hybrid DFT (HSE06) gives Ba$_{4}$Mg(CN$_{2}$)$_{4}$F$_{2}$ in I$\bar{4}$, #82 a theoretical smallest direct band-gap energy E$_{g}$,dir of 4.99 eV, a theoretical band gap in the presence of spin-orbit coupling of 4.92 eV, a density of 3.78 g/cm^3 and a signed distance to the hull of all other phases (positive above) of 93 meV atom⁻¹.
DFT (r2SCAN) gives Ga$_{2}$AlAsTe$_{3}$ in Cm, #8 a theoretical smallest direct band-gap energy E$_{g}$,dir of 0.40 eV.
hybrid DFT (HSE06) gives LiInSi$_{2}$O$_{6}$ clinopyroxene a theoretical smallest direct band-gap energy E$_{g}$,dir of 5.84 eV.
r2SCAN+U predicts that VSbO5 in Pnma has a theoretical smallest direct band-gap energy E$_{g}$,dir of 2.23 eV and a theoretical band gap in the presence of spin-orbit coupling of 2.23 eV.
r2SCANh gives Ti$_{2}$VO$_{5}$ in Cc, #9 a theoretical smallest direct band-gap energy E$_{g}$,dir of 1.14 eV, a density of 4.47 g/cm^3 and a signed distance to the hull of all other phases (positive above) of 30 meV atom⁻¹.
hybrid DFT (HSE06) gives MgCd4S5 in I-4m2 a theoretical smallest direct band-gap energy E$_{g}$,dir of 2.48 eV and a theoretical band gap in the presence of spin-orbit coupling of 2.45 eV.
hybrid DFT (HSE06) predicts that Na3VO4 in Pmn21 has a theoretical smallest direct band-gap energy E$_{g}$,dir of 5.83 eV.
Experiment gives Cu2ZnGeTe4 (stannite, I-42m) a density of 6.067 g/cm³ (300 K, X-ray). hybrid DFT (HSE06) predicts that Cu2ZnGeTe4 in I-4 has a theoretical smallest direct band-gap energy E$_{g}$,dir of 0.83 eV, a theoretical band gap in the presence of spin-orbit coupling of 0.48 eV, a density of 5.85 g/cm^3 and a signed distance to the hull of all other phases (positive above) of -6 meV atom⁻¹.
hybrid DFT (HSE06) predicts that CdSiN$_{2}$ in Pna2$_{1}$, #33 has a theoretical smallest direct band-gap energy E$_{g}$,dir of 3.40 eV and a theoretical band gap in the presence of spin-orbit coupling of 2.86 eV.
hybrid DFT (HSE06) predicts that Ag2W2O7 in P-1 has a theoretical smallest direct band-gap energy E$_{g}$,dir of 3.77 eV, a theoretical band gap in the presence of spin-orbit coupling of 3.65 eV, a density of 7.05 g/cm^3 and a signed distance to the hull of all other phases (positive above) of -12 meV atom⁻¹.
hybrid DFT (HSE06) predicts that Cu2HgSnTe3S in Cm has a theoretical smallest direct band-gap energy E$_{g}$,dir of 0.41 eV.
hybrid DFT (HSE06) gives SrHf(BO3)2 in R-3 a theoretical smallest direct band-gap energy E$_{g}$,dir of 7.19 eV and a theoretical band gap in the presence of spin-orbit coupling of 7.08 eV.